- YRhSn (Pnma): r²SCAN permittivity at 633 nm (ε1) 5.7, permittivity at 633 nm (ε2) 13
- VMoCrMn (F-43m): r²SCAN permittivity at 633 nm (ε1) 11, permittivity at 633 nm (ε2) 33
- Pt8Cu2In (C2/m): r²SCAN permittivity at 633 nm (ε1) -15, permittivity at 633 nm (ε2) 28
- YScPdAg (F-43m): r²SCAN permittivity at 633 nm (ε1) -4.8, permittivity at 633 nm (ε2) 8.6
- GdB6 (Pm-3m): r²SCAN permittivity at 633 nm (ε1) -0.39, permittivity at 633 nm (ε2) 2.4
- Mo4SiB (P4/mcc): r²SCAN permittivity at 633 nm (ε1) -0.04, permittivity at 633 nm (ε2) 28
- Pd5AuSn4 (Immm): r²SCAN permittivity at 633 nm (ε1) -8.8, permittivity at 633 nm (ε2) 15
- LaY2Pt4 (Immm): r²SCAN permittivity at 633 nm (ε1) 8.2, permittivity at 633 nm (ε2) 14
- Ag2AuSiSe4 (I-42m): r²SCAN+rVV10 permittivity at 633 nm (ε1) 6.3, permittivity at 633 nm (ε2) 2.9
- Mg2Ir2B (Immm): r²SCAN permittivity at 633 nm (ε1) 0.64, permittivity at 633 nm (ε2) 8.4
- Sr2HfTaO6 (Fm-3m): r²SCAN permittivity at 633 nm (ε1) 0.13, permittivity at 633 nm (ε2) 0.98
- YScPt4Ga2 (P-6m2): r²SCAN permittivity at 633 nm (ε1) -1.4, permittivity at 633 nm (ε2) 14
- ZrNiSb (F-43m): r²SCAN permittivity at 633 nm (ε1) 14, permittivity at 633 nm (ε2) 5.2
- CuIn4 (P4/mmm): r²SCAN permittivity at 633 nm (ε1) -31, permittivity at 633 nm (ε2) 22
- Ta6NiAl2 (P-62m): r²SCAN permittivity at 633 nm (ε1) 5.5, permittivity at 633 nm (ε2) 26
- Zr4CuAl2 (I4mm): r²SCAN permittivity at 633 nm (ε1) -3.7, permittivity at 633 nm (ε2) 17
- Hf3Pt12Zn (P4/mmm): r²SCAN permittivity at 633 nm (ε1) 19, permittivity at 633 nm (ε2) 43
- full-Heusler Pd2TiSn: r²SCAN permittivity at 633 nm (ε1) 12, permittivity at 633 nm (ε2) 15
- LaRu2B2 (I4/mmm): r²SCAN permittivity at 633 nm (ε1) 8.5, permittivity at 633 nm (ε2) 13
- BaYZn4 (P6/mmm): r²SCAN permittivity at 633 nm (ε1) -1.5, permittivity at 633 nm (ε2) 15
- LaRh6Sn4 (P-6m2): r²SCAN permittivity at 633 nm (ε1) 0.00, permittivity at 633 nm (ε2) 21
- La2AuGaAl6 (P4mm): r²SCAN permittivity at 633 nm (ε1) -4.2, permittivity at 633 nm (ε2) 28
- Ba2Rh5Ge4 (Fmmm): r²SCAN permittivity at 633 nm (ε1) 0.76, permittivity at 633 nm (ε2) 13
- CaLa2Zn9 (R-3m): r²SCAN permittivity at 633 nm (ε1) -9.7, permittivity at 633 nm (ε2) 21
- BaPdAuGa2 (P4/nmm): r²SCAN permittivity at 633 nm (ε1) -13, permittivity at 633 nm (ε2) 16
- In4Sn3Bi2 (C2/m): r²SCAN+rVV10 permittivity at 633 nm (ε1) -30, permittivity at 633 nm (ε2) 25
- NiAgAu2 (P4/mmm): r²SCAN permittivity at 633 nm (ε1) -10, permittivity at 633 nm (ε2) 17
- CaLaNi4Ge4 (P4/mmm): r²SCAN permittivity at 633 nm (ε1) 1.5, permittivity at 633 nm (ε2) 11
- La2Pt3SnGe4 (P-4m2): r²SCAN permittivity at 633 nm (ε1) 2.1, permittivity at 633 nm (ε2) 21
- YRhSi3 (Cmmm): r²SCAN permittivity at 633 nm (ε1) 3.4, permittivity at 633 nm (ε2) 13
- SrCu4Zn9 (I4/mcm): r²SCAN permittivity at 633 nm (ε1) -10, permittivity at 633 nm (ε2) 16
- Hf3ZrAu2 (P4mm): r²SCAN permittivity at 633 nm (ε1) 4.0, permittivity at 633 nm (ε2) 20